Calculated properties

AuCuAl (Ama2, #40) was studied in GAM, where its density of states within about 0.2 eV of the Fermi level equals 0.258 states/eV per atom.

Within MS1, AlB2-type TiB$_{2}$ (P6/mmm, #191) (under uniaxial strain of -2.25% in the [11$\bar{2}$0] direction) is found to have a density of states within about 0.2 eV of the Fermi level of 0.131 states/eV per atom, an energy relative to the unstrained cell of 9.136 meV/atom and a uniaxial stress, positive in tension of -15.37 GPa.